Calculated properties

r2SCAN run on orthorhombic Ti2Sn3 in No. 64 finished: mean Bader atomic volume of titanium = 12.7 Å^3, mean Bader atomic volume of tin = 26.4 Å^3
r2SCAN run on tetragonal CeCoSb2 in No. 129 finished: mean Bader atomic volume of cerium = 21.1 Å^3, mean Bader atomic volume of cobalt = 14.3 Å^3, mean Bader atomic volume of antimony = 29.1 Å^3
r2SCAN run on orthorhombic La4CO3 in No. 65 finished: mean Bader atomic volume of lanthanum = 20.9 Å^3, mean Bader atomic volume of carbon = 18.5 Å^3, mean Bader atomic volume of oxygen = 14.2 Å^3
r2SCAN run on SnGe in P63mc finished: mean Bader atomic volume of tin = 29.3 Å^3, mean Bader atomic volume of germanium = 28.2 Å^3
r2SCAN+rVV10 run on Ba2Sr2As2O in I4/mmm finished: mean Bader atomic volume of barium = 30.2 Å^3, mean Bader atomic volume of strontium = 18.4 Å^3, mean Bader atomic volume of arsenic = 45.8 Å^3, mean Bader atomic volume of oxygen = 16.0 Å^3
r2SCAN run on Hf6AuSn in Pm-3 finished: mean Bader atomic volume of hafnium = 18.3 Å^3, mean Bader atomic volume of gold = 28.6 Å^3, mean Bader atomic volume of tin = 27.9 Å^3
r2SCAN run on tetragonal Ce4PuS10 in No. 87 finished: mean Bader atomic volume of cerium = 18.2 Å^3, mean Bader atomic volume of plutonium = 18.4 Å^3, mean Bader atomic volume of sulfur = 25.9 Å^3
r2SCAN+rVV10 run on CsNaTcCl6 in P-31c finished: mean Bader atomic volume of cesium = 38.8 Å^3, mean Bader atomic volume of sodium = 9.0 Å^3, mean Bader atomic volume of technetium = 12.4 Å^3, mean Bader atomic volume of chlorine = 33.0 Å^3
r2SCAN+rVV10 run on monoclinic Cu2ScTe3 in No. 12 finished: mean Bader atomic volume of copper = 15.2 Å^3, mean Bader atomic volume of scandium = 11.4 Å^3, mean Bader atomic volume of tellurium = 35.3 Å^3
r2SCAN+rVV10 run on monoclinic AsPO4 in No. 11 finished: mean Bader atomic volume of arsenic = 14.3 Å^3, mean Bader atomic volume of phosphorus = 2.8 Å^3, mean Bader atomic volume of oxygen = 14.6 Å^3
r2SCAN run on tetragonal Sc4MgAg in No. 123 finished: mean Bader atomic volume of scandium = 18.4 Å^3, mean Bader atomic volume of magnesium = 27.7 Å^3, mean Bader atomic volume of silver = 29.6 Å^3
r2SCAN run on tetragonal Sr5Sn3 in No. 140 finished: mean Bader atomic volume of strontium = 24.7 Å^3, mean Bader atomic volume of tin = 60.4 Å^3